Computed values

HSE06 on r2SCAN geometries gives an O atom (bonded to 2 Ga and 1 Zn at 1.82 to 1.96 Å) in low-density non-crystalline InGaZnO4 (mass density 5.24 g/cm³) (quenched structure 4, no defects) (remark: such values missed their lab check; a learned potential made the glass) a NQCC C_Q for ¹⁷O of 4.44 MHz.